First-principles data

An indium dopant on a lithium site (site 1 of 2) in Ag2Mg3Li3 (Amm2) (substitution level 1/12) was studied in DFT-PBE, where its density of states within about 0.4 eV of the Fermi level equals 0.359 states/eV per atom.